Calculated properties

Within optB88-vdW, ordered Sn0.5Ge0.5Se (Fd-3m) (remark: doubtful: it includes the strain energy of another functional's geometry) is found to have an E_f of -0.38 eV/atom.
Within rev-vdW-DF2, VNO2F6 (C2/m) is found to have an E_f of -1.93 eV/atom.